Calculations on HgCd2SSe2 (Imm2) with r²SCAN yield a mean electron effective mass of 0.06 m_e.

Calculations on zincblende Si0.5Ge0.5 with WC yield a mean electron effective mass of 0.27 m_e.

Calculations on CsAgAu2Se2 (C2/m) (+1.6% biaxial strain parallel to (001)) with LDA (remark: doubtful) yield a mean electron effective mass of 0.35 m_e.

With r²SCAN, we obtain for MgHfO3 (R-3) a mean electron effective mass of 2.06 m_e.

Calculations on C11H12FAtN4O3 (P1) with LDA (remark: doubtful) yield a mean electron effective mass of 1.79 m_e.

With MS2, we obtain for BaC2 (C2/m) (using the CaC2 cell parameters) a mean electron effective mass of 0.63 m_e.

With r2SCAN+rVV10, we obtain for Sn4H8N2S2 (C2/c) (+2% biaxial strain parallel to (001)) a mean electron effective mass of 0.67 m_e.

Calculations on B7As3Sb4 (R3) (-3.6% biaxial strain in the (0001) plane, other dimensions held) with r²SCAN yield a mean electron effective mass of 0.33 m_e.